Formula  Symmetry  Method  Remark  Harmonic free energy of formation at 200 °C (from solid Zr and Br2 gas at 1 bar) [eV/atom]  Harmonic free energy of formation at 300 °C (from solid Zr and Br2 gas at 1 bar) [eV/atom]  Harmonic free energy of formation at 400 °C (from solid Zr and Br2 gas at 1 bar) [eV/atom]
zirconium tetrabromide (ZrBr<sub>4</sub>)  P2/c  rev-vdW-DF2  not checked against measurements; has imaginary modes  -1.348  -1.288  -1.229